Simulation summary

Crystal; Space group; System; Functional; Remark; Result; experimental value
VMo3Te4S4; Pm, #6; -; r2SCAN+D3(BJ); -; "mean bond length at the Te site for 3-fold coordination 2.747 Å; mean bond length at the S site for 3-fold coordination 2.417 Å"; -
AlBCO; P3m1, #156; isolated sheet, 1 layer thick; DFT-LDA; doubtful; E_vac − E_CBM 3.4 eV; -
SnO2 (0001) surface; P3221, #154; slab thickness = 10.6 Å; optB88-vdW; -; E_vac − E_CBM 5.8 eV; SnO2 (P42/mnm): electron affinity 4.9 eV
Ti2CTe2; Fmmm, #69; -; rev-vdW-DF2; -; "unit-cell edge length a 5.847 Å; b-axis length 5.848 Å; lattice constant c 13.08 Å; density 5.390 g/cm³; average nearest-neighbor distance ⟨dNN⟩ 2.381 Å; mean bond length at the Te site for 4-fold coordination 2.850 Å"; -